First-principles data

a-SiO<sub>2</sub> with a surface OH coverage of 4.1 per nm², MoCl5 adsorbed on a full inhibitor layer of butanoic acid (bound by nPrCOOH + OH* → C4H7O2* + H2O; 3.4 per nm²), less one molecule per cell,, 1.45 nm² of surface per supercell by HSE06-D3(BJ)//r2SCAN+rVV10 (remark: not checked against measurements; one patch of a glass that a learned potential made; the slab has a lower form) -> molecular adsorption energy (negative if bound) -1.20 eV